First-principles data

Formula, Space group, Case, Functional, Remark, Result
monoclinic ZrO2, P21/c, "Cl on O's site next to interstitial H, charge -1, spin 1/2, on the O site with 3 Zr at a mean 2.09 Å, about C1 symmetry, nucleus: Zr with 6 O at 2.12 to 2.30 Å and 1 Cl at 2.47 Å, with the most spin", PBEsol on HSE06 geometries, -, atomic spin population (Voronoi partitioning) 0.314 electrons
monoclinic HfO₂, P2₁/c, "technetium incorporated on the hafnium sublattice, charge 0, spin 3/2, about C1 symmetry, nucleus: Hf with 7 O at 2.05 to 2.27 Å, 3.35 Å from the atom with the most spin", r2SCAN on HSE06 geometries, -, atomic spin population (Voronoi partitioning) 0.007 electrons
diamond cubic Si, Fd3̄m, "substitutional zinc impurity complexed with interstitial lithium, charge 0, spin 1/2, about C1 symmetry, nucleus: Si with 3 Si at 2.33 to 2.37 Å, 1 Zn at 2.45 Å and 1 Li at 2.65 Å, 3.85 Å from the atom with the most spin", hybrid DFT (HSE06), probably depends on the cell's size, atomic spin population (Voronoi partitioning) 0.102 electrons; atomic s spin population ρs (PAW sphere) 0.005 electrons; local p-channel spin population (PAW-sphere projection) 0.043 electrons; atomic d spin population ρd (PAW sphere) 0.001 electrons
3C-SiC, -, "tungsten incorporated on the silicon sublattice, 3C polytype, charge 0, spin 1, about Td symmetry, nucleus: Si with 4 C at 1.89 Å, 4.36 Å from the atom with the most spin, mean of 6 alike", hybrid DFT (HSE06), -, atomic spin population (Voronoi partitioning) 0.001 electrons
HfZrO4, Pc, "Al on Zr's site next to N on O's site, polar orthorhombic phase, Hf and Zr in alternate (001) planes, charge +1, spin 1/2, on the O site with 1 Hf and 2 Zr at a mean 2.11 Å, about C1 symmetry, nucleus: Hf with 7 O at 2.05 to 2.27 Å, 3.06 Å from the atom with the most spin", DD-PBE0 on HSE06 geometries, -, atomic spin population (Voronoi partitioning) 0.009 electrons
ZrSiO₄, I4₁/amd, "yttrium incorporated on the zirconium sublattice complexed with yttrium incorporated on the zirconium sublattice, charge -1, spin 1/2, about Cs symmetry, nucleus: O with 1 Si at 1.60 Å and 2 Zr at 2.15 to 2.30 Å, 2.65 Å from the atom with the most spin, mean of 2 alike", r2SCAN on HSE06 geometries, -, atomic spin population (Voronoi partitioning) 0.058 electrons
A-type La₂O₃, -, "copper incorporated on the lanthanum sublattice, charge +2, spin 1, about C1 symmetry, nucleus: La with 7 O at 2.34 to 2.81 Å, 2.72 Å from the atom with the most spin, mean of 2 alike", r2SCAN on HSE06 geometries, "a lower, rearranged state exists", atomic spin population (Voronoi partitioning) -0.006 electrons
cubic Y₂O₃, -, "germanium incorporated on the yttrium sublattice complexed with nitrogen incorporated on the oxygen sublattice, charge -1, spin 1/2, on the Y site with 6 O at a mean 2.28 Å, about C1 symmetry, nucleus: Y with 5 O at 2.24 to 2.35 Å and 1 N at 2.30 Å, 3.64 Å from the atom with the most spin", hybrid DFT (HSE06), this charge is never the stable one, atomic spin population (Voronoi partitioning) 0.017 electrons; atomic s spin population ρs (PAW sphere) 0.003 electrons; local p-channel spin population (PAW-sphere projection) 0.007 electrons; atomic d spin population ρd (PAW sphere) 0.018 electrons; f component of the site's PAW-sphere spin magnetisation 0.001 electrons
cubic GaP, -, "magnesium incorporated on the gallium sublattice complexed with interstitial hydrogen, charge -1, spin 1/2, about Cs symmetry, nucleus: Ga with 4 P at 2.37 to 2.49 Å, with the most spin", DD-PBE0 on HSE06 geometries, this charge is never the stable one, atomic spin population (Voronoi partitioning) 0.205 electrons
α-quartz SiO₂, -, "hafnium incorporated on the silicon sublattice complexed with interstitial copper, charge 0, spin 1/2, about C1 symmetry, nucleus: Cu with 2 O at 2.14 to 2.17 Å and 1 Hf at 2.61 Å, part of the defect and with the most spin", r2SCAN on HSE06 geometries, this charge is never the stable one, atomic spin population (Voronoi partitioning) 0.442 electrons
zinc-blende GaAs, -, "arsenic-on-gallium antisite defect complexed with tellurium incorporated on the arsenic sublattice, charge 0, spin 1/2, about C3v symmetry, nucleus: Te with 3 Ga at 2.63 Å, part of the defect, 3.43 Å from the atom with the most spin", PBEsol on HSE06 geometries, -, atomic spin population (Voronoi partitioning) 0.023 electrons
HfSiO₄, I4₁/amd, "titanium incorporated on the hafnium sublattice, charge -2, spin 1, about Cs symmetry, nucleus: Si with 4 O at 1.60 to 1.63 Å, 3.53 Å from the atom with the most spin", PBEsol on HSE06 geometries, -, atomic spin population (Voronoi partitioning) 0.007 electrons
β-Si₃N₄, -, "cadmium incorporated on the silicon sublattice, charge 0, spin 1, about Cs symmetry, nucleus: Si with 4 N at 1.72 to 1.73 Å, 1.73 Å from the atom with the most spin", DD-PBE0 on HSE06 geometries, -, atomic spin population (Voronoi partitioning) 0.000 electrons
diamond-cubic Ge, Fd3̄m, "interstitial titanium, at the measured lattice, charge +2, spin 1, about C3v symmetry, nucleus: Ge with 4 Ge at 2.44 to 2.45 Å, 6.19 Å from the atom with the most spin, mean of 6 alike", hybrid DFT (HSE06), -, atomic spin population (Voronoi partitioning) 0.003 electrons; atomic s spin population ρs (PAW sphere) 0.001 electrons; local p-channel spin population (PAW-sphere projection) 0.001 electrons
bixbyite In₂O₃, Ia3̄, "magnesium incorporated on the indium sublattice complexed with silicon incorporated on the indium sublattice, charge +1, spin 1/2, on the In site with 6 O at a mean 2.18 Å and the In site with 6 O at a mean 2.19 Å, about C1 symmetry, nucleus: Si with 4 O at 1.66 to 1.70 Å, part of the defect, 2.81 Å from the atom with the most spin", DD-PBE0 on HSE06 geometries, "a lower, rearranged state exists", atomic spin population (Voronoi partitioning) -0.005 electrons
α-GaN, -, "manganese incorporated on the gallium sublattice complexed with interstitial fluorine, charge +2, spin 1/2, about Cs symmetry, nucleus: F with 2 Ga at 1.91 Å and 1 N at 2.04 Å, part of the defect, 3.1 Å from the atom with the most spin", PBEsol on HSE06 geometries, may be spin-contaminated, atomic spin population (Voronoi partitioning) -0.015 electrons